Task: estimate the BEEF-vdW result for Hf₅W₄ in I4/mmm, tetragonal (remark: doubtful: it includes the strain energy of another functional's geometry).
Answer: formation energy 0.09 eV per atom

Task: estimate the r2SCAN result for Sc₃CoRh₂Pt₆ in C2/m, monoclinic ((001) in-plane biaxial strain of -2.4%).
Answer: volume 14.8 Å³ per atom